At the GGA-PBE level, dinickel trioxide (R3̄c) shows a volume of 9.1 Å³ per atom.